With ωB97M-V//r2SCAN+rVV10, we obtain for H2 adsorbed on a full inhibitor layer of octylphosphonic acid (bound by OctPO3H2 + OH* → PC8H18O3* + H2O; 0.7 per nm²) on SiOCH, modeled as methylated amorphous SiO<sub>2</sub> with 2.8 Si-CH<sub>3</sub> and 1.4 OH per nm² (1.45 nm² surface unit cell) (remark: r2SCAN+rVV10 missed its lab check on layers' densities and losses; one patch of a glass that a learned potential made; the slab may have a lower form) an adsorption energy for molecular (undissociated) adsorption, negative if favourable of -0.16 eV.
Calculations on a Ga atom (bonded to 4 O; 3.41 Å from the defect) at an O vacancy holding two H (charge 0; as two H on metals; the missing O was bonded to 2 In and 2 Zn; nearest metals In at 1.9 Å, In at 2.2 Å, Zn at 2.3 Å, Zn at 2.3 Å and Ga at 3.4 Å) in reduced-density amorphous InGaZnO<sub>4</sub> (ρ = 5.24 g cm⁻³) with LAK on r2SCAN geometries (remark: such values missed their lab check; a learned potential made the glass) yield a C_Q(⁷¹Ga) of 24.0 MHz.
With GGA-PBEsol, we obtain for the band of the wag of PH2 bonded to Si (one mode per cell) at the reacting site after the step PH3(g) → PH2* + H* (at the two atoms of one dimer (bare Si and bare C)) on clean, 2×1-reconstructed (001) face of silicon (2.4 nm² supercell) (remark: not checked against measurements; the product may have lower forms; rough, from few k-points) an IR intensity per cell summed over both in-plane directions of 370 km/mol.
Calculations on an unsupported 6-cation-layer (011) slab cleaved from ferroelectric o-Hf<sub>0.5</sub>Zr<sub>0.5</sub>O<sub>2</sub> (Pca21) (P ∥ c, alt. Hf/Zr planes, 1×2 cell, 1 O²⁻ per 75 Å² relocated from (−) face to (+) face) with one-shot HSE06 on r2SCAN+rVV10 orbitals and geometries (remark: not checked against measurements) yield a surface energy per unit area (mean of both faces) of 1.5 J/m^2, an energy measured from that of the bulk P21/c monoclinic structure of 653.8 meV per cation, an E(parent bulk) − E(monoclinic P21/c bulk) of 66.1 meV per cation, a total-energy difference from the pristine slab per charge pair introduced at the surfaces (negative = stabilizing) of -2.082 eV and a change in ionization potential relative to the bare film (from the bulk VBM, averaged over both surfaces) of -0.61 eV.
With rev-vdW-DF2, we obtain for CHCN adsorbed on the Co(0001) surface a shortest C-Co distance (adsorbate C, surface Co) of 1.95 Å, a shortest N-Co distance (adsorbate N, surface Co) of 1.94 Å, a C-H bond length of the adsorbed species of 1.10 Å, a r(C–C) within the adsorbate of 1.39 Å and a C-N bond length of the adsorbed species of 1.29 Å.
Calculations on SO2 adsorbed on bare monoclinic HfO2(-111) (coverage 0.76 per nm², intact) with HSE06-D3//r2SCAN+rVV10 (remark: not checked against measurements) yield an adsorption energy, defined as E(adsorbate/surface) − E(surface) − E(free adsorbate) of -2.57 eV.
Calculations on the reaction RuO4 → RuO3* + O* on W(110) (clean surface) (at a gas pressure of 10 Pa, in a 1.13 nm² simulation cell) with transition-state theory on rev-vdW-DF2//r2SCAN+rVV10 (remark: this method missed its lab check on sticking probabilities; a higher saddle may lie on the way; a lower, reacted state exists; an upper limit; no saddle was found) yield a log10 of the reaction probability at 250 °C of 0.0.
With r2SCAN+rVV10//rev-vdW-DF2, we obtain for Mo(N(CH3)2)3 adsorbed on Mo(111) (remark: the same calculation in rev-vdW-DF2 missed its lab check) an energy of formation from Mo(s), CH<sub>4</sub>(g), NH<sub>3</sub>(g) and H<sub>2</sub>(g) of 2.39 eV.